Q: What does r2SCAN+D3(BJ) give for S<sub>4</sub>SeSn<sub>4</sub>Te<sub>3</sub> in Pm?
A: The mean distance between the tin site and the 6 closest atoms is 2.997 angstrom.

Task: estimate the DFT-PBEsol result for Co<sub>2</sub>OS in R-3m (in the ferromagnetic phase).
Answer: E<sub>f</sub> -0.33 eV per atom